Calculations on the band of the O-H stretch of weakly hydrogen-bonded OH bonded to Al (one mode per cell) at the reacting site after the step O-H* + HfCl4 → O-HfCl3* + HCl on amorphous Al2O3 with 7.2 OH per nm² (1.1 nm² cell) with r2SCAN+rVV10 (remark: not checked against measurements; one small patch, and a learned potential made the glass; other bonds also changed, which the equation doesn't show; the product may have lower forms) yield an IR intensity per cell with the field normal to the surface of 0.1 km/mol. With r2SCAN molecular dynamics, we obtain for the recoil ejection of Ga from the surface of pristine amorphous InGaZnO4 surface (Ga sitting 1.28 Å below the top atom, 4-fold coordinated to substrate O, one run after a 14.85 eV kick straight out along the normal, lateral cell area 1.16 nm², 0 K) (remark: a learned potential made the glass) a magnetisation integrated within the Ga's atomic spheres at t = 8.45 fs of 0.00 μB, a magnetisation integrated within the Ga's atomic spheres at t = 17.68 fs of 0.00 μB, a magnetisation integrated within the Ga's atomic spheres at t = 26.18 fs of 0.14 μB, a magnetisation integrated within the Ga's atomic spheres at t = 37.6 fs of 0.22 μB, a magnetisation integrated within the Ga's atomic spheres at t = 50.47 fs of 0.06 μB and a magnetisation integrated within the Ga's atomic spheres at t = 62.11 fs of 0.00 μB. Calculations on a silicon interstitial (Si_i) in zinc-blende cadmium telluride with HSE06 (remark: a charge may not be stable; a lower state may be missing; the guest may have taken a host atom's site; this method missed its lab check) yield a highest thermodynamically stable charge state of 4 e. Calculations on wz-AlN:Ca,Sn with 25% Ca and 25% Sn as percentages of all cation sites (0 GPa, Al24Ca12Sn12N48 quasirandom supercell, single configuration, one polar domain) with r²SCAN (remark: not checked against measurements) yield a stiffness coefficient C11 of 234 GPa, a stiffness coefficient C12 of 109 GPa, a stiffness coefficient C13 of 97 GPa, a stiffness coefficient C33 of 217 GPa and a stiffness coefficient C44 of 68 GPa. With rev-vdW-DF2//r2SCAN+rVV10, we obtain for the reaction InCl3(N2H4)* + N2H4(g) → InCl3(N2H4)2* at a top In atom (originally bonded to 5 O) on clean bixbyite In2O3(111) (1.78 nm² surface cell) (remark: not checked against measurements; a state may be metastable) a ΔE_uptake of the ligand of -1.50 eV. With rev-vdW-DF2, we obtain for the band of the torsion of OH bonded to Hf (one mode per cell) at the reacting site after the step O-Hf(NEtMe)(OH)2* + H2O → O-Hf(OH)3* + HNEtMe (earlier: Hf(NEtMe)4 binds at O-H and loses NEtMe as HNEtMe, then H2O replaces the grafted group's NEtMe with OH, releasing HNEtMe (twice)) on hydroxylated α-cristobalite SiO2(101) (single silanols, 4.9 OH/nm²) (cell area 1.6 nm²) (remark: not checked against measurements; the product may have lower forms; less sure, as it couples to atoms that were held) an IR intensity per cell with the field normal to the surface of 20 km/mol. Calculations on the gas-phase dissociative ionization e⁻ + Y(NMe2)3 → Y(NMe2)2⁺ + NMe2 + 2 e⁻ with ωB97M-V//ωB97X-D3(BJ) (remark: not checked against measurements) yield a thermochemical threshold at 0 K of 8.69 eV. With HISS, we obtain for nitrogen replacing oxygen (N_O) in ferroelectric orthorhombic hafnia (4-coordinate O site, mean O–Hf bond length 2.18 Å, spin-only moments 0 μB (charge +5) and 1 μB (charge +4), charge +4 in a higher-lying local minimum) (remark: it has rearranged away from the named sites; one charge is never the lowest (negative U); an unsure charge correction; a lower structure may be missing; such values missed their lab check) a vertical photoluminescence energy for electron capture at charge +5 of 0.95 eV, a vertical photoionization energy for electron emission from charge state +4 of 4.03 eV, a vertical emission energy for radiative hole capture at charge state +4 of 2.94 eV and a vertical optical ionization energy, hole to the valence band, initial charge state +5 of 6.02 eV. Calculations on an ordered monolayer of the carboxylic acid C13H26O2 (R-COOH → RCOO* + H*, R = dodecyl, H* on a surface anion) on clean MgO(100) surface (grafting density 3.25 molecules/nm², 2 per simulation cell) with BEEF-vdW on rev-vdW-DF2 geometries (remark: this kind of calculation missed its lab check; such changes were mostly too negative) yield a work function shift ΔΦ on coating (vacuum-level step, excluding band bending) of 0.87 eV. With r2SCAN+rVV10, we obtain for the added Ni atom (originally bonded to 3 Ni) carrying 2 Cl and 1 NH3 on Ni(111) with an adatom (1.30 nm² cell) (remark: a state may be metastable) a Bader atomic charge of Ni of 0.62 e, a total ligand charge by Bader partitioning of -1.02 e, a Ni atom outward displacement of 0.15 Å, a minimum Ni-surface bond length of 2.36 Å and a remaining surface coordination of the Ni atom, ligands excluded of 3. Calculations on the reaction Ta-O + H2S → Ta-SH + H-O of one molecule with one Ta-O bond in Ta2O5 (amorphous) (one typical bond, r = 1.9 Å, θ(Ta–O–Ta) = 141°, nearest neighbors of attacked Ta: 6 O, of leaving O: 2 Ta) with PBE0-D3(BJ) on r2SCAN+rVV10 geometries (remark: a learned potential made the glass) yield a theoretical E_LUMO − E_HOMO at Γ for the starting cell without the molecule of 5.52 eV and a theoretical zone-centre energy gap of the cell before the neighbouring molecule reacts of 5.26 eV. With RPBE on r2SCAN geometries, we obtain for Sn dissolved in tantalum disilicide (TaSi2) (#180) (rich limits from the elemental reference phases or the onset of spontaneous vacancy formation, neglecting secondary compound phases) (remark: the same calculation in r2SCAN missed its lab check) an equilibrium activation energy for diffusion by the Si vacancy mechanism, relative to its most stable site (Ta-rich limit) of 1.68 eV and an equilibrium activation energy for diffusion by the Si vacancy mechanism, relative to its most stable site (Si-rich limit) of 2.35 eV. With r2SCAN+rVV10, we obtain for a short-circuited Ru(0001)/ZrO2(111)/Ru(0001) capacitor with a polar Pca2_1 film (6 cation planes thick, hcp Ru strained to fit the film, abrupt single-domain model, polarization counted from cubic fluorite, with 1/2 O removed for each outermost cation at its top interface, polarized toward the top interface, at the interface that the polarization points away from) (remark: not checked against measurements) an interface distance d from the film's terminal cations to the electrode's first atomic layer of 2.87 Å, a corrugation of the electrode plane nearest the film of 0.15 Å, a net Bader charge on the half of the electrode adjacent to the interface of 1.22 e/nm², an average net Bader charge of the outermost O in the film of -1.25 e and a maximum vertical offset Δz of the film's O from its outermost cations (positive toward the electrode) of 0.96 Å. With r2SCAN+rVV10, we obtain for a free-standing (111) film of 2 cation layers cut from polar orthorhombic (Pca21) ZrO2 (polar axis c, with 4 × (O replaced by 2 F) on each face per 46 Å² cell, faces named by its polarization as cut) (remark: not checked against measurements; the film left that phase as it relaxed, and what it became depends on the search; the phase may yet survive in DFT) a distance between cation planes 1 and 2, counting from the positively polarised side of 3.291 Å. Calculations on an In atom (bonded to 5 O; 3.19 Å from the defect) at an O vacancy holding one H (charge -1; as H on metal; the missing O was bonded to 3 Ga; nearest metals Ga at 1.6 Å, Ga at 2.1 Å, Ga at 2.9 Å, In at 3.1 Å and In at 3.4 Å) in amorphous In-Ga-O with In:Ga = 1:2 with HSE06 on r2SCAN geometries (remark: such values missed their lab check, which had only other elements; a learned potential made the glass; metals trap two of the electrons, and in HSE06 such forms are almost never as stable as charge +1; includes a lasting rearrangement of the glass) yield a ¹¹⁵In quadrupolar coupling constant C_Q of 293 MHz. With r2SCAN+rVV10, we obtain for the band of the symmetric B-Cl stretch of Cl bonded to B (mixed with the Si-B stretch of B bonded to two Cl and Si; the higher in wavenumber of 2 such; one mode per cell) at the reacting site after the step Si-H* + BCl3 → Si-BCl2* + HCl on Si(100)-(2×1), with one H on each dimer atom (1.2 nm² cell) (remark: not checked against measurements; the product may have lower forms) an IR intensity per cell with the field normal to the surface of 48 km/mol.